First-principles data

When YAgS2 in I41/amd is calculated with HSE06, the V/N is 22 Å3/atom.
Experiment gives Cu2Se (α) a formation enthalpy of -59.3 kJ/mol, or -0.205 eV/atom (298.15 K, direct synthesis calorimetry). We ran r²SCAN+rVV10 on copper(I) selenide in P4<sub>3</sub>2<sub>1</sub>2 and found that its formation energy per atom is -0.1 eV atom⁻¹.
When NiPtS<sub>2</sub> in Pmmm is calculated with r2SCAN, the V/N is 17 Å3/atom.
We ran r2SCAN on LaNiP in P6<sub>3</sub>/mmc and found that its ħω_p (r²SCAN) is 2.36 eV, its r2SCAN resistivity of a square wire of width 8 nm at 300 K is 71.8 μΩ cm, its ρ<sub>ph</sub>(77 K) from Ziman's formula with r2SCAN is 10.18 μΩ cm, its phonon-limited (1/ρ)(dρ/dT) at T = 300 K from r2SCAN is 0.37 % per K, its Drude relaxation time at 300 K (r2SCAN) is 13.0 fs and its ratio of the largest to the smallest principal resistivity is 4.82.
When Ba<sub>2</sub>CoTeO<sub>6</sub> in Fm-3m is calculated with a learned potential, Reuss's bound at 300 K, on a structure that the potential relaxed and DFT didn't, the MLIP-predicted bulk modulus (Reuss average) at 300 K is 133.3 GPa.
When CaThSbAs in R3m is calculated with HSE06, the calculated minimum direct energy gap is 1.06 eV, the ρ<sub>calc</sub> is 6.49 g/cm3 and the energy above the lowest-energy combination of other phases is 13 meV atom⁻¹.
When MnPtGe in P-62m is calculated with r2SCAN, the formation energy per atom is -0.5 eV atom⁻¹.
When LaPd<sub>3</sub> in I4/mmm is calculated with r2SCAN, the resistivity ρ at 300 K is 34 μΩ cm.